We ran TM on InMnSn [P4/nmm] and found that its electronic density of states near the Fermi level (within about 0.2 eV) is 0.588 states/eV per atom and its maximum spin magnetic moment on a single atom is 3.464 μB.